DFT results

1. Nb4AuSiC2 in P-6m2, N substituting for C, 1 in 8: vdW-DF2 (remark: doubtful: it includes the strain energy of another functional's geometry) substitutional energy -0.83 eV